Formula; Space group; Method; Remark; Mixing energy relative to GaAlGeO5 and GaAlSiO5 in the Pc structure [meV atom⁻¹]
triclinic Al4Ga4GeO20Si3; P1; DFT (PBEsol); doubtful: it includes the strain energy of another functional's geometry; 3.500
Ga4Al4SiGe3O20; P1; HSEsol; doubtful: it includes the strain energy of another functional's geometry; 0.456